DFT results

Be5Te4Se (space group R3m); r2SCAN+rVV10; density 4.94 g/cm³; energy above competing phases 28 meV/atom; cohesive energy 3.74 eV/atom
Li19Cu2Zn3Si8 (space group P-6m2); r2SCAN; density 2.25 g/cm³; energy above competing phases 58 meV/atom; cohesive energy 2.72 eV/atom; states at Fermi level 0.20 per eV per atom
Al$_2$ZnO$_4$ spinel (space group Fd-3m, no. 227); r2SCAN; density 4.62 g/cm³; energy above competing phases -66 meV/atom; cohesive energy 5.76 eV/atom; vs lab value: density 4.6 g/cm³ (gahnite, single crystal)
rock-salt ZnO (space group Fm-3m); r2SCAN; density 6.96 g/cm³; energy above competing phases 103 meV/atom; cohesive energy 3.69 eV/atom; vs lab value: density 6.91 g/cm³ (rock salt); ZnO (P63mc): cohesive energy 174 kcal/mol, or 3.773 eV per atom
W$_3$Nb$_2$Ti$_2$Si$_4$N$_{13}$ (space group P3m1, no. 156); PBEsol; density 7.42 g/cm³; energy above competing phases 34 meV/atom; states at Fermi level 0.18 per eV per atom
Al$_2$B (aluminum boride) (space group P-3m1, no. 164); LDA; density 2.90 g/cm³; energy above competing phases 38 meV/atom; states at Fermi level 0.26 per eV per atom
Er-Hg compound ErHg$_3$ (space group P6$_3$/mmc, no. 194); r2SCAN; density 14.00 g/cm³; energy above competing phases -41 meV/atom; states at Fermi level 0.44 per eV per atom
CsBaSb (cesium barium antimonide) (space group Pnma, no. 62); r2SCAN+rVV10; density 4.59 g/cm³; energy above competing phases -45 meV/atom; cohesive energy 2.94 eV/atom
Nb$_2$SnMgBa$_4$O$_{12}$ (space group R-3m, no. 166); r2SCAN; density 6.43 g/cm³; energy above competing phases -6 meV/atom; cohesive energy 6.04 eV/atom
Hg$_7$Ge$_5$F$_{18}$ (space group P321, no. 150); r2SCAN+D4; density 6.92 g/cm³; energy above competing phases 53 meV/atom
Li-Ca-Mg compound LiCa$_2$Mg$_3$ (space group R-3m, no. 166); r2SCAN; density 1.58 g/cm³; energy above competing phases -1 meV/atom; cohesive energy 1.92 eV/atom; states at Fermi level 0.64 per eV per atom
Cs2Na3InO4 (space group P21/c); r2SCAN; density 4.55 g/cm³; energy above competing phases -25 meV/atom; cohesive energy 3.37 eV/atom
Pd$_3$Si$_2$ (palladium silicide) (space group Cmcm, no. 63); r2SCAN; density 8.51 g/cm³; cohesive energy 4.88 eV/atom; states at Fermi level 0.279 per eV per atom
WMgCaBaN$_4$ (space group Pca2$_1$, no. 29); r2SCAN; density 5.74 g/cm³; energy above competing phases 49 meV/atom; cohesive energy 5.25 eV/atom
NiIr7Si8 (space group Pm); r2SCAN; density 12.11 g/cm³; energy above competing phases -1 meV/atom; cohesive energy 6.45 eV/atom; states at Fermi level 0.33 per eV per atom
Ni$_3$Co$_2$Ti$_4$ScLi$_3$Ge$_5$ (space group P1, no. 1); r2SCAN+rVV10; density 6.37 g/cm³; energy above competing phases 20 meV/atom; cohesive energy 4.71 eV/atom
NaMnTe$_2$ (sodium manganese telluride) (space group P-3m1, no. 164); r2SCAN; density 5.10 g/cm³; energy above competing phases 35 meV/atom; cohesive energy 2.93 eV/atom; states at Fermi level 0.54 per eV per atom; vs lab value: NaMnTe2 (P3m1): density 4.068 g/cm³ (single crystal, X-ray density, single-crystal X-ray diffraction)
Sn$_4$O$_3$S (space group R3, no. 146); r2SCAN+rVV10; density 5.64 g/cm³; energy above competing phases 172 meV/atom; cohesive energy 4.24 eV/atom
LiCa5BiS2F10 (space group I4mm); r2SCAN+rVV10; density 3.93 g/cm³; energy above competing phases 33 meV/atom; cohesive energy 5.12 eV/atom
BiAs (space group Pnma); r2SCAN+rVV10; density 8.59 g/cm³; cohesive energy 2.81 eV/atom; states at Fermi level 0.013 per eV per atom
RbTaO3 (space group R3m); r2SCAN; density 7.87 g/cm³; energy above competing phases 21 meV/atom; cohesive energy 6.28 eV/atom
Al$_8$MgNO$_{13}$F$_3$ (space group P-1, no. 2); r2SCAN+rVV10; density 3.65 g/cm³; energy above competing phases 121 meV/atom; cohesive energy 5.97 eV/atom; states at Fermi level 0.19 per eV per atom
zinc blende AlN; r2SCAN; density 3.26 g/cm³; energy above competing phases 24 meV/atom; cohesive energy 5.80 eV/atom; vs lab value: AlN (P63mc): cohesive energy 5.76 eV per atom (heats of formation); AlN (phase not stated): density 3.26 g/cm³ (298 K, hexagonal)
NiCuSi$_4$ (nickel copper silicide) (space group P4/mmm, no. 123); r2SCAN; density 4.68 g/cm³; energy above competing phases 162 meV/atom; cohesive energy 4.57 eV/atom; states at Fermi level 0.33 per eV per atom